Calculated properties

[Stillinger-Weber (force field)] Cd3Hg2Zn3S8 (P3m1, No. 156): polycrystalline shear modulus in the Voigt-Reuss-Hill approximation = 34.58 GPa, VRH-averaged elastic modulus E = 90.39 GPa, C11 = 129.8 GPa, C12 = 54.12 GPa, C13 = 50.94 GPa, C33 = 130.6 GPa
[r²SCAN] Y2Ga3 (Cmcm): volume per atom = 22.1 Å3/atom